Calculations on monoclinic KTcCl3 (C2/c) with r2SCAN+SOC yield an energy separation of the spin-split valence bands of 0.00 meV, a valence-band spin-splitting coefficient α of 0.00 eV Å, a conduction-band spin splitting of 0.00 meV and a spin-splitting strength α in the conduction band of 0.00 eV Å.
With r2SCAN+SOC, we obtain for Ca2OClF (C2/m) an energy separation of the spin-split valence bands of 0.00 meV, a valence-band spin-splitting coefficient α of 0.00 eV Å, a conduction-band spin splitting of 0.00 meV and a spin-splitting strength α in the conduction band of 0.00 eV Å.
Calculations on monoclinic C3H7NO2S (P2_1/c) with r2SCAN+SOC yield an energy separation of the spin-split valence bands of 0.00 meV, a valence-band spin-splitting coefficient α of 0.00 eV Å, a conduction-band spin splitting of 0.00 meV and a spin-splitting strength α in the conduction band of 0.00 eV Å.
Calculations on hexagonal La3AuSiSe7 (P6_3) with r2SCAN+SOC yield an energy separation of the spin-split valence bands of 110 meV and a conduction-band spin splitting of 0.00 meV.
Calculations on RbAuSe2 (Cmcm) with r2SCAN+SOC yield an energy separation of the spin-split valence bands of 0.00 meV, a valence-band spin-splitting coefficient α of 0.00 eV Å, a conduction-band spin splitting of 0.00 meV and a spin-splitting strength α in the conduction band of 0.00 eV Å.
With r2SCAN+SOC, we obtain for triclinic Os3Al2Si3 (P-1) an energy separation of the spin-split valence bands of 0.00 meV, a valence-band spin-splitting coefficient α of 0.00 eV Å, a conduction-band spin splitting of 0.00 meV and a spin-splitting strength α in the conduction band of 0.00 eV Å.
Calculations on monoclinic In2SiTe6 (C2/c) with r2SCAN+SOC yield an energy separation of the spin-split valence bands of 0.00 meV, a valence-band spin-splitting coefficient α of 0.00 eV Å, a conduction-band spin splitting of 0.00 meV and a spin-splitting strength α in the conduction band of 0.00 eV Å.
With r2SCAN+SOC, we obtain for trigonal Cs3Sc(AsO4)2 (P-3m1) an energy separation of the spin-split valence bands of 0.00 meV, a valence-band spin-splitting coefficient α of 0.00 eV Å, a conduction-band spin splitting of 0.00 meV and a spin-splitting strength α in the conduction band of 0.00 eV Å.